diamond cubic Si (space group Fd-3m), substitutional vanadium impurity, charge state -1, S = 1, approximately T_d symmetry by DD-PBE0 on HSE06 geometries → combined contribution of all silicon atoms to the net spin magnetisation -0.04 electrons, combined contribution of all vanadium atoms to the net spin magnetisation 2.04 electrons